crystal, symmetry, case, method, remark, result
Ca2MgAu, P4/mmm, "neutral Mg vacancy, 32-atom cell, from the pure elements", r²SCAN+SOC, doubtful: it includes the strain energy of another functional's geometry, defect formation energy 0.62 eV
Ag2CuIn4 (110) surface, "C2/m, #12", 8.1 Å film, r2SCAN meta-GGA, -, average nearest-neighbor distance 2.696 Å; separation of the film's two opposite outermost atomic planes 7.217 Å; minimum interatomic distance 2.659 Å
lead(II) oxide, "Pnma, #62", "2D sheet, 2 layers", r²SCAN+rVV10, -, average nearest-neighbor distance 2.223 Å; thickness excluding van der Waals radii 8.876 Å; average layer spacing d_avg 6.095 Å
double perovskite LiLa2NbO6, -, -, r2SCAN meta-GGA, -, volume 12.9 Å³ per atom